First-principles data

## AlN(0001) with 3/4 ML of F (1 ML = one per top-layer Al atom), surface Al atom (bonded to F and 3 N; 1.7 Å below the adsorbate-free surface's top heavy atom; one of 3 alike) beside intact adsorbed SiMe3Cl, surface coverage 1.00 nm⁻²
r2SCAN ΔSCF on r2SCAN+rVV10 geometries results
remark: its lab check passed, but had no case like this; the slab has an unscreened polarization field; at best metastable, as a reacted form is lower; a bond of the surface opens
ΔBE_final(Al 2p3/2) vs. substrate peak: 0.38 eV